DFT results

formula & space group & system & theory & electron work function [eV] \\
\hline
InVSe₂(112̄0) & No. 187 & 4.9 Å film & r2SCAN & 4.79 \\
Hf2NbCN2 & I4mm & (110) surface, 9.0 Å film & r²SCAN+D3(BJ)-ATM+SOC & 2.69 \\